Calculated properties

Within RPBE, Ni segregated at the Σ3 (112)[1-10] symmetric tilt grain boundary in fcc Al (solute coverage of one atom per 0.78 nm²) (remark: the same calculation in r2SCAN missed its lab check; may depend on the cell's size) is found to have an energy change on moving the solute from a substitutional site in bulk Al to the most stable segregation site of -0.56 eV.